Computed values

compound, case, theory, remark, result
the reaction H2O* → OH* + H* on Ir(100), -, harmonic transition-state theory on optB88-vdW//rev-vdW-DF2, the same calculation in rev-vdW-DF2 missed its lab check on barriers, "log10 of the forward rate constant in s⁻¹ (200 °C) 6.0; log10 of the forward rate constant in s⁻¹ (300 °C) 7.0; log10 of the forward rate constant in s⁻¹ (400 °C) 7.7; log10 of the backward rate constant in s⁻¹ (300 °C, per site at unit coverages) 3.8; log10 of the reaction probability per collision from the gas (300 °C) -3.4"
reaction CoCp(CO)2* → Co(CO)2* + (Cp)* on Si-terminated CoSi2(111) precovered with 6.1 Co per nm², simulation cell of 1.49 nm² in the surface plane, harmonic transition-state theory on rev-vdW-DF2, "this method missed its lab check on clean surfaces' barriers; an adsorbed state may be short-lived; it may split as it lands; may be too fast, as any rise to the separated fragments isn't counted; DFT didn't follow the whole path", log10 of the forward rate constant in s⁻¹ (200 °C) 4.0; log10 of the forward rate constant in s⁻¹ (300 °C) 5.7; log10 of the forward rate constant in s⁻¹ (400 °C) 7.0
the reaction Si2H6* + I* → SiH3SiH2* + HI* on Si-terminated TiSi(210) (axes b < c < a), -, harmonic transition-state theory on rev-vdW-DF2, "this method missed its lab check on barriers; an adsorbate has partly split; only an estimate, as no saddle converged", "log10 of the forward rate constant in s⁻¹ (200 °C, per site at unit coverages) -0.3; log10 of the forward rate constant in s⁻¹ (300 °C, per site at unit coverages) 2.1; log10 of the forward rate constant in s⁻¹ (400 °C, per site at unit coverages) 3.9"
the reaction Al(C2H5)2F* → Al(C2H5)2* + F* on Al-terminated D023-ZrAl3(110), -, harmonic transition-state theory on r2SCAN+rVV10//rev-vdW-DF2, the same calculation in rev-vdW-DF2 missed its lab check on barriers; a reactant or product has no intact minimum, log10 of the forward rate constant in s⁻¹ (200 °C) 7.4; log10 of the forward rate constant in s⁻¹ (300 °C) 8.3; log10 of the forward rate constant in s⁻¹ (400 °C) 9.0; log10 of the reaction probability per collision from the gas (300 °C) 0.0
the reaction Al(C2H5)(hfac)* → Al(hfac)* + C2H5* on Al/Cu-terminated θ-CuAl2(101), hfac: hexafluoroacetylacetonate, harmonic transition-state theory on RPBE//rev-vdW-DF2, -, "log10 of the forward rate constant in s⁻¹ (200 °C) 4.0; log10 of the forward rate constant in s⁻¹ (300 °C) 5.5; log10 of the forward rate constant in s⁻¹ (400 °C) 6.6; log10 of the backward rate constant in s⁻¹ (300 °C, per site at unit coverages) 9.0"
the reaction RuCp2* → Ru(Cp)* + (Cp)* on Al-terminated RuAl(100) precovered with 22.3 Ru per nm², 1.61 nm² cell, harmonic transition-state theory on rev-vdW-DF2, "this method missed its lab check on clean surfaces' barriers; an adsorbate's ring lies on the surface, and has nearly left its metal; it may split as it lands; the program warned about an electronic state; the search may have missed a lower arrangement of the layer; may be too fast, as any rise to the separated fragments isn't counted", log10 of the forward rate constant in s⁻¹ (200 °C) 11.6; log10 of the forward rate constant in s⁻¹ (300 °C) 11.8; log10 of the forward rate constant in s⁻¹ (400 °C) 11.9
reaction TiCp2(NH)* + H* → TiCp(NH)* + CpH* on N/Ti-terminated TiN(100), -, harmonic transition-state theory on RPBE//rev-vdW-DF2, "only an estimate, as no saddle converged", "log10 of the forward rate constant in s⁻¹ (200 °C, per site at unit coverages) 10.5; log10 of the forward rate constant in s⁻¹ (300 °C, per site at unit coverages) 11.1; log10 of the forward rate constant in s⁻¹ (400 °C, per site at unit coverages) 11.5; log10 of the backward rate constant in s⁻¹ (300 °C, per site at unit coverages) 10.8"
reaction Al(EtCp)(CH3)* → Al(CH3)* + (EtCp)* on Al/Co-terminated CoAl(110), -, harmonic transition-state theory on optB88-vdW//rev-vdW-DF2, "the same calculation in rev-vdW-DF2 missed its lab check on barriers; an adsorbate's ring lies on the surface, and has nearly left its metal", log10 of the forward rate constant in s⁻¹ (200 °C) 8.3; log10 of the forward rate constant in s⁻¹ (300 °C) 9.2; log10 of the forward rate constant in s⁻¹ (400 °C) 9.8
reaction Ru(cyclo[C(CH2CH2)CHCHCHCH])(EtCp)* → Ru(EtCp)* + cyclo[C(CH2CH2)CHCHCHCH]* on Ru(10-11), -, harmonic transition-state theory on rev-vdW-DF2, "this method missed its lab check on barriers; an adsorbate's ring lies on the surface, and has nearly left its metal", log10 of the forward rate constant in s⁻¹ (200 °C) 10.4; log10 of the forward rate constant in s⁻¹ (300 °C) 10.8; log10 of the forward rate constant in s⁻¹ (400 °C) 11.2
surface reaction CH3CH2OH_ads → CH3CHOH_ads + H_ads on Mo(110) with 1.7 × 10¹⁴ cm⁻² of preadsorbed C6H6, simulation cell of 1.75 nm² in the surface plane, harmonic transition-state theory on r2SCAN+rVV10//rev-vdW-DF2, the same calculation in rev-vdW-DF2 missed its lab check on clean surfaces' barriers, "log10 of the forward rate constant in s⁻¹ (200 °C) 7.3; log10 of the forward rate constant in s⁻¹ (300 °C) 8.2; log10 of the forward rate constant in s⁻¹ (400 °C) 8.8; log10 of the backward rate constant in s⁻¹ (300 °C, per site at unit coverages) 3.1"
"MoCl5(ads) → MoCl4(ads) + Cl(ads) on tetragonal MoSi2(112) (Si termination, Cl precoverage 6.5 nm⁻²)", simulation cell of 1.24 nm² in the surface plane, harmonic transition-state theory on optB88-vdW//rev-vdW-DF2, "the same calculation in rev-vdW-DF2 missed its lab check on clean surfaces' barriers; the surface itself rearranges; the layer rearranges into a higher form than its reference, and a lower one may exist; an adsorbed state may be short-lived; the barrier may be far too high, as the path may not begin at the reactant's lowest pose; the saddle has no imaginary mode on a rigid slab; may include a further rebuilding of the surface; the saddle is mainly another motion than the bond's breaking; may be too fast, as any rise to the separated fragments isn't counted; further bonds break past the saddle", log10 of the forward rate constant in s⁻¹ (200 °C) -9.7; log10 of the forward rate constant in s⁻¹ (300 °C) -6.3; log10 of the forward rate constant in s⁻¹ (400 °C) -3.9
surface reaction NH2* + O* → NH* + OH* on the Al-terminated NiAl(100) surface, -, harmonic transition-state theory on optB88-vdW//rev-vdW-DF2, the same calculation in rev-vdW-DF2 missed its lab check on barriers, "log10 of the forward rate constant in s⁻¹ (200 °C, per site at unit coverages) -0.2; log10 of the forward rate constant in s⁻¹ (300 °C, per site at unit coverages) 2.1; log10 of the forward rate constant in s⁻¹ (400 °C, per site at unit coverages) 3.7; log10 of the backward rate constant in s⁻¹ (300 °C, per site at unit coverages) 8.4"
the reaction AlI3* → AlI2* + I* on Al-terminated Al3Ti(110) precovered with 3.6 CH3CH(CH3)O per nm², 1.4 nm² cell, harmonic transition-state theory on optB88-vdW//rev-vdW-DF2, "the same calculation in rev-vdW-DF2 missed its lab check on clean surfaces' barriers; the layer rearranges into a higher form than its reference, and a lower one may exist; an adsorbed state may be short-lived; it may split as it lands; the saddle has no imaginary mode on a rigid slab; may be too fast, as any rise to the separated fragments isn't counted", log10 of the forward rate constant in s⁻¹ (200 °C) 10.9; log10 of the forward rate constant in s⁻¹ (300 °C) 11.0; log10 of the forward rate constant in s⁻¹ (400 °C) 11.1
reaction Al(CH3CH(CH2)CH3)2(EtCp)* → Al(CH3CH(CH2)CH3)(EtCp)* + CH3CH(CH2)CH3* on Al-terminated Ni2Al3(10-11), -, harmonic transition-state theory on r2SCAN+rVV10//rev-vdW-DF2, "the same calculation in rev-vdW-DF2 missed its lab check on barriers; an adsorbate's ring lies on the surface, and has nearly left its metal; the barrier may be too low, as DFT didn't follow the whole path", "log10 of the forward rate constant in s⁻¹ (200 °C) 5.9; log10 of the forward rate constant in s⁻¹ (300 °C) 7.0; log10 of the forward rate constant in s⁻¹ (400 °C) 7.8; log10 of the backward rate constant in s⁻¹ (300 °C, per site at unit coverages) 2.9"
the reaction Si3H8* → SiH3SiH2* + SiH3* on Ru/Si-terminated CsCl-type RuSi(110) precovered with 3.1 PF3 per nm², 0.97 nm² cell, harmonic transition-state theory on optB88-vdW//rev-vdW-DF2, "the same calculation in rev-vdW-DF2 missed its lab check on clean surfaces' barriers; an adsorbate has partly split; it may split as it lands; the saddle has no imaginary mode on a rigid slab; the barrier may be too low, as DFT didn't follow the whole path", log10 of the forward rate constant in s⁻¹ (200 °C) 1.3; log10 of the forward rate constant in s⁻¹ (300 °C) 3.3; log10 of the forward rate constant in s⁻¹ (400 °C) 4.6
step WBr5* + H* -> WBr4* + HBr* on Si-terminated tetragonal WSi2(112) at 7.2 H per nm² precoverage, simulation cell of 1.24 nm² in the surface plane, harmonic transition-state theory on rev-vdW-DF2, "this method missed its lab check on clean surfaces' barriers; the layer rearranges into a higher form than its reference, and a lower one may exist; the barrier may be too high, as the path starts above the reactants' lowest state; may be too fast, as any rise to the separated fragments isn't counted", "log10 of the forward rate constant in s⁻¹ (200 °C, per site at unit coverages) -9.2; log10 of the forward rate constant in s⁻¹ (300 °C, per site at unit coverages) -5.2; log10 of the forward rate constant in s⁻¹ (400 °C, per site at unit coverages) -2.5"
the reaction Hf(N(CH3)2)3Cp(NH)* → Hf(HN(CH3)2)(N(CH3)2)2CpN* on Hf/N-terminated HfN(100), -, harmonic transition-state theory on rev-vdW-DF2, this method missed its lab check on barriers, log10 of the forward rate constant in s⁻¹ (200 °C) -14.4; log10 of the forward rate constant in s⁻¹ (300 °C) -9.4; log10 of the forward rate constant in s⁻¹ (400 °C) -5.9; log10 of the backward rate constant in s⁻¹ (300 °C) -2.1
surface reaction CH3F_ads → CH3_ads + F_ads on C54-type TiSi2(131) terminated by both Si and Ti atoms (axis convention a < b < c), -, harmonic transition-state theory on optB88-vdW//rev-vdW-DF2, the same calculation in rev-vdW-DF2 missed its lab check on barriers; a structure isn't fully relaxed, "log10 of the forward rate constant in s⁻¹ (200 °C) 10.1; log10 of the forward rate constant in s⁻¹ (300 °C) 10.8; log10 of the forward rate constant in s⁻¹ (400 °C) 11.3; log10 of the backward rate constant in s⁻¹ (300 °C, per site at unit coverages) -8.4; log10 of the reaction probability per collision from the gas (300 °C) 0.0"
the reaction SiHCl3* → SiCl3* + H* on Si-terminated IrSi(011) (axes b < a < c) precovered with 3.8 PF3 per nm², 1.57 nm² cell, harmonic transition-state theory on rev-vdW-DF2, "this method missed its lab check on clean surfaces' barriers; may be too fast, as any rise to the separated fragments isn't counted", "log10 of the forward rate constant in s⁻¹ (200 °C) 8.0; log10 of the forward rate constant in s⁻¹ (300 °C) 8.6; log10 of the forward rate constant in s⁻¹ (400 °C) 9.0; log10 of the reaction probability per collision from the gas (300 °C, if the layer doesn't block it) -4.8"
the reaction Al(acac)(CH3)* → Al(acac)* + CH3* on Pt(111), acac: acetylacetonate, harmonic transition-state theory on RPBE//rev-vdW-DF2, -, "log10 of the forward rate constant in s⁻¹ (200 °C) 12.9; log10 of the forward rate constant in s⁻¹ (300 °C) 12.9; log10 of the forward rate constant in s⁻¹ (400 °C) 12.9; log10 of the backward rate constant in s⁻¹ (300 °C, per site at unit coverages) 7.2"
reaction Rh(chd)* → Rh(cyclo[CH2CHCHCHCHCH])* + H* on Rh(100), "chd: 1,3-cyclohexadiene", harmonic transition-state theory on rev-vdW-DF2, this method missed its lab check on barriers, log10 of the forward rate constant in s⁻¹ (200 °C) 5.9; log10 of the forward rate constant in s⁻¹ (300 °C) 7.1; log10 of the forward rate constant in s⁻¹ (400 °C) 8.0
the reaction cyclo[C(CH3)(SiH2)CHCHCHCH]* → cyclo[C(CH3)(SiH)CHCHCHCH]* + H* on Si-terminated HfSi(210) (axes b < c < a), -, harmonic transition-state theory on rev-vdW-DF2, this method missed its lab check on barriers, "log10 of the forward rate constant in s⁻¹ (200 °C) 10.3; log10 of the forward rate constant in s⁻¹ (300 °C) 11.0; log10 of the forward rate constant in s⁻¹ (400 °C) 11.5; log10 of the backward rate constant in s⁻¹ (300 °C, per site at unit coverages) 10.4"
dissociation of adsorbed CH3C(CH2)N into adsorbed CH3C(CH)N and H on Ni/Si-terminated NiSi(010) (b < a < c setting), -, harmonic transition-state theory on RPBE//rev-vdW-DF2, -, "log10 of the forward rate constant in s⁻¹ (200 °C) 1.5; log10 of the forward rate constant in s⁻¹ (300 °C) 3.6; log10 of the forward rate constant in s⁻¹ (400 °C) 5.0; log10 of the backward rate constant in s⁻¹ (300 °C, per site at unit coverages) 4.5"
Ti(CH3)Cl3* → Ti(CH2)Cl3* + H* on Si/Ti-terminated Ti5Si3(0001), -, harmonic transition-state theory on optB88-vdW//rev-vdW-DF2, the same calculation in rev-vdW-DF2 missed its lab check on barriers; the program warned about an electronic state; it probably has a faster way to split, "log10 of the forward rate constant in s⁻¹ (200 °C) 8.9; log10 of the forward rate constant in s⁻¹ (300 °C) 9.5; log10 of the forward rate constant in s⁻¹ (400 °C) 9.9; log10 of the backward rate constant in s⁻¹ (300 °C, per site at unit coverages) -1.8; log10 of the reaction probability per collision from the gas (300 °C) 0.0"